Calculated properties

At the DFT (PBE) level, Ca2MgPbGe2 (P-4m2) shows a compression modulus of 36 GPa.

At the r2SCAN meta-GGA level, Ba2LaSbO6 (R-3) (+0.75% [1-100]/[11-20] shear strain) (remark: doubtful) shows an orientationally averaged effective hole mass (harmonic average) of 6.664 m₀.

At the rev-vdW-DF2 level, ScGe2SbTe5 (P3m1) (-1.5% biaxial strain in the (0001) plane) shows a strain perpendicular to the (0001) plane of 1.208 %.

According to PBE0@PBE, sylvite (KCl) has a calculated band-gap energy of 7.25 eV. In the lab, it shows a band gap of 8.69 eV (ambient conditions).

According to EAM (force field), Fe7Ni (Im-3m) (uniaxial strain ε = +3% along [110]) has an average volume per atom of 11.8 A^3/atom.

At the SevenNet-0 (machine-learned potential) level, LaAuAl3 (I4mm) shows a softest optical mode frequency at q = 0 (negative if unstable) of 61.80 cm⁻¹.

According to PET-OMat-S (machine-learned potential), Pb3S2Te (Cmcm) has a highest Γ-point phonon frequency of the simulation cell of 181.2 cm⁻¹ and an E − E(I4/mmm ordering) of -1.966 meV/atom.

According to DFT-LDA, zincblende AlP has an average volume per atom of 20.2 A^3/atom.